{"compound": "orthorhombic BaCaCdAs2", "space_group": "Cmc2_1, No. 36", "system": "(010) slab, film thickness 8.8 Å", "method": "BLYP", "remark": "doubtful: it includes the strain energy of another functional's geometry", "surface energy [J/m²]": 0.50}
{"compound": "Ir4Co", "space_group": "I4/m", "system": "(110) surface, 8.4 Å film", "method": "hybrid DFT (HSE06)", "remark": "doubtful: it includes the strain energy of another functional's geometry", "surface energy [J/m²]": 3.36}
{"compound": "Ga6As5Sb", "space_group": "Pmm2", "system": "neutral Ga interstitial, 24-atom cell, from the pure elements", "method": "rMS-RPBEl", "remark": "doubtful: it includes the strain energy of another functional's geometry", "formation energy [eV]": 2.38}
{"compound": "La2Fe2Al2C", "space_group": "C2/m", "method": "r2SCAN+rVV10", "formation energy [eV per atom]": -0.18}
{"compound": "triclinic Au3Ge2", "space_group": "P-1, No. 2", "system": "(110) slab, film thickness 8.9 Å", "method": "hybrid DFT (HSE06)", "work function [eV]": 4.78}
{"compound": "trigonal Hf6FeGe2", "space_group": "P31m, No. 157", "system": "neutral N interstitial defect (N_{i}), supercell of 27 atoms", "method": "hybrid DFT (HSE06)", "density of states within about 0.4 eV of the Fermi level [states/eV per atom]": 0.533}
{"compound": "MgAgP", "space_group": "F-43m", "system": "(110) surface, 6.4 Å film", "method": "DFT (r2SCAN)", "surface energy [J/m²]": 0.81}
{"compound": "hexagonal Sc4SnBiN2", "space_group": "P-6m2, No. 187", "system": "(11-20) slab, film thickness 5.0 Å", "method": "r2SCAN+D3(BJ)", "density of states within about 0.2 eV of the Fermi level [states/eV per atom]": 0.855}